First-principles data

| formula | system | functional | remark | relative energy of the initial configuration (zero: neutral passivated defect alone + gaseous H₂) [eV] |
|---|---|---|---|---|
| Si2=N• dangling bond near the Si₃N₄/polar GaN interfaces | 2.4 Å into the amorphous Si3N4 from interface 2, the N face, (000-1), of GaN against Si3N4, total charge 0, reaction: N-H + H′2 → N-H′ + HH′ | r2SCAN+rVV10 | one path at one site in one model; an end point may not be fully relaxed; the path dips below its start; not checked against measurements | 0.26 |